Simulation summary

formula  symmetry  case  functional  remark  result
Ag2GaAlSe2S2  C2  temperature: 300  hybrid DFT (HSE06)  -  lattice thermal conductivity in its best direction at 300 K by the Boltzmann equation in HSE06 1.13 W/(m K); mean lattice thermal conductivity with one isotope of each element at 300 K by the Boltzmann equation in HSE06 1.00 W/(m K); share of the heat-carrying phonons' scattering that is by four-phonon collisions at 300 K by the Boltzmann equation in HSE06 26.0 %; free path beyond which half of the heat is carried at 300 K by the Boltzmann equation in HSE06 25.2 nm; lattice thermal conductivity along a at 300 K by the Boltzmann equation in HSE06 1.02 W/(m K); lattice thermal conductivity along b at 300 K by the Boltzmann equation in HSE06 0.91 W/(m K)
BeSnAsP  Cc  temperature: 300  hybrid DFT (HSE06)  -  lattice thermal conductivity in its best direction at 300 K by the Boltzmann equation in HSE06 32.16 W/(m K); mean lattice thermal conductivity with one isotope of each element at 300 K by the Boltzmann equation in HSE06 32.73 W/(m K); share of the heat-carrying phonons' scattering that is by four-phonon collisions at 300 K by the Boltzmann equation in HSE06 5.0 %; free path beyond which half of the heat is carried at 300 K by the Boltzmann equation in HSE06 516.0 nm; lattice thermal conductivity along a at 300 K by the Boltzmann equation in HSE06 30.58 W/(m K); lattice thermal conductivity along b at 300 K by the Boltzmann equation in HSE06 30.40 W/(m K)
RbCuHfTe3  P21/m  -  hybrid DFT (HSE06)  -  lattice thermal conductivity in its best direction at 300 K by the Boltzmann equation in HSE06 1.29 W/(m K); rise in the lattice thermal conductivity in HSE06 at 300 K with one isotope of each element 0.3 %
ordered In0.75Ga0.25P  I-42m  temperature: 300  hybrid DFT (HSE06)  -  lattice thermal conductivity in its best direction at 300 K by the Boltzmann equation in HSE06 47.15 W/(m K); mean lattice thermal conductivity with one isotope of each element at 300 K by the Boltzmann equation in HSE06 47.27 W/(m K); share of the heat-carrying phonons' scattering that is by four-phonon collisions at 300 K by the Boltzmann equation in HSE06 21.2 %; free path beyond which half of the heat is carried at 300 K by the Boltzmann equation in HSE06 529.1 nm; lattice thermal conductivity along a at 300 K by the Boltzmann equation in HSE06 47.15 W/(m K); lattice thermal conductivity along b at 300 K by the Boltzmann equation in HSE06 47.15 W/(m K)
Sr2MnHfO6  I4/m  temperature: 300  hybrid DFT (HSE06)  without scattering by spins  lattice thermal conductivity in its best direction at 300 K by the Boltzmann equation in HSE06 4.28 W/(m K); mean lattice thermal conductivity with one isotope of each element at 300 K by the Boltzmann equation in HSE06 3.97 W/(m K); lattice thermal conductivity along a at 300 K by the Boltzmann equation in HSE06 3.80 W/(m K); lattice thermal conductivity along b at 300 K by the Boltzmann equation in HSE06 3.80 W/(m K); lattice thermal conductivity along c at 300 K by the Boltzmann equation in HSE06 4.28 W/(m K)
ordered Hg0.2Cd0.8Te  R3m  temperature: 300  hybrid DFT (HSE06)  -  lattice thermal conductivity in its best direction at 300 K by the Boltzmann equation in HSE06 2.63 W/(m K); mean lattice thermal conductivity with one isotope of each element at 300 K by the Boltzmann equation in HSE06 2.44 W/(m K); share of the heat-carrying phonons' scattering that is by four-phonon collisions at 300 K by the Boltzmann equation in HSE06 30.0 %; free path beyond which half of the heat is carried at 300 K by the Boltzmann equation in HSE06 75.8 nm; lattice thermal conductivity along a at 300 K by the Boltzmann equation in HSE06 2.63 W/(m K); lattice thermal conductivity along b at 300 K by the Boltzmann equation in HSE06 2.63 W/(m K)
NaPtGaO4  Imma  temperature: 300  hybrid DFT (HSE06)  -  lattice thermal conductivity in its best direction at 300 K by the Boltzmann equation in HSE06 33.76 W/(m K); mean lattice thermal conductivity with one isotope of each element at 300 K by the Boltzmann equation in HSE06 24.24 W/(m K); share of the heat-carrying phonons' scattering that is by four-phonon collisions at 300 K by the Boltzmann equation in HSE06 4.0 %; free path beyond which half of the heat is carried at 300 K by the Boltzmann equation in HSE06 122.1 nm; lattice thermal conductivity along a at 300 K by the Boltzmann equation in HSE06 18.80 W/(m K); lattice thermal conductivity along b at 300 K by the Boltzmann equation in HSE06 33.76 W/(m K)
Ag2BeSiS4  I-4  temperature: 300  hybrid DFT (HSE06)  -  lattice thermal conductivity in its best direction at 300 K by the Boltzmann equation in HSE06 1.79 W/(m K); mean lattice thermal conductivity with one isotope of each element at 300 K by the Boltzmann equation in HSE06 1.68 W/(m K); share of the heat-carrying phonons' scattering that is by four-phonon collisions at 300 K by the Boltzmann equation in HSE06 28.4 %; free path beyond which half of the heat is carried at 300 K by the Boltzmann equation in HSE06 28.8 nm; lattice thermal conductivity along a at 300 K by the Boltzmann equation in HSE06 1.79 W/(m K); lattice thermal conductivity along b at 300 K by the Boltzmann equation in HSE06 1.79 W/(m K)
CdGaSbS  Pmn21  temperature: 300  hybrid DFT (HSE06)  -  lattice thermal conductivity in its best direction at 300 K by the Boltzmann equation in HSE06 9.84 W/(m K); mean lattice thermal conductivity with one isotope of each element at 300 K by the Boltzmann equation in HSE06 8.84 W/(m K); share of the heat-carrying phonons' scattering that is by four-phonon collisions at 300 K by the Boltzmann equation in HSE06 13.8 %; free path beyond which half of the heat is carried at 300 K by the Boltzmann equation in HSE06 168.9 nm; lattice thermal conductivity along a at 300 K by the Boltzmann equation in HSE06 9.84 W/(m K); lattice thermal conductivity along b at 300 K by the Boltzmann equation in HSE06 7.24 W/(m K)
MgBeGe2As4  I-4  temperature: 300  hybrid DFT (HSE06)  -  lattice thermal conductivity in its best direction at 300 K by the Boltzmann equation in HSE06 25.89 W/(m K); mean lattice thermal conductivity with one isotope of each element at 300 K by the Boltzmann equation in HSE06 26.24 W/(m K); share of the heat-carrying phonons' scattering that is by four-phonon collisions at 300 K by the Boltzmann equation in HSE06 8.4 %; free path beyond which half of the heat is carried at 300 K by the Boltzmann equation in HSE06 433.4 nm; lattice thermal conductivity along a at 300 K by the Boltzmann equation in HSE06 25.89 W/(m K); lattice thermal conductivity along b at 300 K by the Boltzmann equation in HSE06 25.89 W/(m K)
RhAs2  P21/c  -  hybrid DFT (HSE06)  -  lattice thermal conductivity in its best direction at 300 K by the Boltzmann equation in HSE06 35.93 W/(m K)
Y2NiMnO6  P21/c  temperature: 300  hybrid DFT (HSE06)  without scattering by spins  lattice thermal conductivity in its best direction at 300 K by the Boltzmann equation in HSE06 7.60 W/(m K); mean lattice thermal conductivity with one isotope of each element at 300 K by the Boltzmann equation in HSE06 7.20 W/(m K); lattice thermal conductivity along a at 300 K by the Boltzmann equation in HSE06 7.28 W/(m K); lattice thermal conductivity along b at 300 K by the Boltzmann equation in HSE06 6.73 W/(m K); lattice thermal conductivity along c at 300 K by the Boltzmann equation in HSE06 7.30 W/(m K)
ZnIn2SnO6  R3  -  hybrid DFT (HSE06)  -  lattice thermal conductivity in its best direction at 300 K by the Boltzmann equation in HSE06 6.38 W/(m K)
Ba2HfO4  I4/mmm  -  hybrid DFT (HSE06)  -  lattice thermal conductivity in its best direction at 300 K by the Boltzmann equation in HSE06 4.13 W/(m K); rise in the lattice thermal conductivity in HSE06 at 300 K with one isotope of each element 0.17 %
YAlN2  Pmc21  -  hybrid DFT (HSE06)  -  lattice thermal conductivity in its best direction at 300 K by the Boltzmann equation in HSE06 30.91 W/(m K); rise in the lattice thermal conductivity in HSE06 at 300 K with one isotope of each element 0.05 %
MgTiN2  P2/c  temperature: 300  hybrid DFT (HSE06)  -  lattice thermal conductivity in its best direction at 300 K by the Boltzmann equation in HSE06 8.16 W/(m K); mean lattice thermal conductivity with one isotope of each element at 300 K by the Boltzmann equation in HSE06 6.96 W/(m K); share of the heat-carrying phonons' scattering that is by four-phonon collisions at 300 K by the Boltzmann equation in HSE06 21.1 %; free path beyond which half of the heat is carried at 300 K by the Boltzmann equation in HSE06 4.0 nm; lattice thermal conductivity along a at 300 K by the Boltzmann equation in HSE06 5.04 W/(m K); lattice thermal conductivity along b at 300 K by the Boltzmann equation in HSE06 7.86 W/(m K)
pyrochlore Y2Ge2O7  Fd-3m  -  hybrid DFT (HSE06)  -  lattice thermal conductivity in its best direction at 300 K by the Boltzmann equation in HSE06 6.39 W/(m K)
Ag2ZnGeTe4  I-4  temperature: 300  hybrid DFT (HSE06)  -  lattice thermal conductivity in its best direction at 300 K by the Boltzmann equation in HSE06 1.61 W/(m K); mean lattice thermal conductivity with one isotope of each element at 300 K by the Boltzmann equation in HSE06 1.59 W/(m K); share of the heat-carrying phonons' scattering that is by four-phonon collisions at 300 K by the Boltzmann equation in HSE06 21.7 %; free path beyond which half of the heat is carried at 300 K by the Boltzmann equation in HSE06 84.7 nm; lattice thermal conductivity along a at 300 K by the Boltzmann equation in HSE06 1.56 W/(m K); lattice thermal conductivity along b at 300 K by the Boltzmann equation in HSE06 1.56 W/(m K)
defect chalcopyrite ZnGa2Te4  I-4  temperature: 300, grain: 1  hybrid DFT (HSE06)  -  lattice thermal conductivity in its best direction at 300 K by the Boltzmann equation in HSE06 5.98 W/(m K); mean lattice thermal conductivity with one isotope of each element at 300 K by the Boltzmann equation in HSE06 5.37 W/(m K); share of the heat-carrying phonons' scattering that is by four-phonon collisions at 300 K by the Boltzmann equation in HSE06 8.8 %; free path beyond which half of the heat is carried at 300 K by the Boltzmann equation in HSE06 93.9 nm; lattice thermal conductivity along a at 300 K by the Boltzmann equation in HSE06 4.89 W/(m K); lattice thermal conductivity along b at 300 K by the Boltzmann equation in HSE06 4.89 W/(m K)
Mg2CdZnSe4  I-42m  -  hybrid DFT (HSE06)  -  lattice thermal conductivity in its best direction at 300 K by the Boltzmann equation in HSE06 8.54 W/(m K); rise in the lattice thermal conductivity in HSE06 at 300 K with one isotope of each element 4.06 %
ordered Cd0.25Zn0.75O  P-43m  -  hybrid DFT (HSE06)  -  lattice thermal conductivity in its best direction at 300 K by the Boltzmann equation in HSE06 22.18 W/(m K)
Ti2V(PO4)3  R3c  temperature: 300  hybrid DFT (HSE06)  without scattering by spins, k-mesh untested  lattice thermal conductivity in its best direction at 300 K by the Boltzmann equation in HSE06 5.66 W/(m K); mean lattice thermal conductivity with one isotope of each element at 300 K by the Boltzmann equation in HSE06 5.46 W/(m K); lattice thermal conductivity along a at 300 K by the Boltzmann equation in HSE06 5.66 W/(m K); lattice thermal conductivity along b at 300 K by the Boltzmann equation in HSE06 5.66 W/(m K); lattice thermal conductivity along c at 300 K by the Boltzmann equation in HSE06 5.04 W/(m K)
PrGaO3  Pnma  -  hybrid DFT (HSE06)  -  lattice thermal conductivity in its best direction at 300 K by the Boltzmann equation in HSE06 6.53 W/(m K)
SrThV2O8  I-4m2  -  hybrid DFT (HSE06)  -  lattice thermal conductivity in its best direction at 300 K by the Boltzmann equation in HSE06 7.31 W/(m K); rise in the lattice thermal conductivity in HSE06 at 300 K with one isotope of each element 0.13 %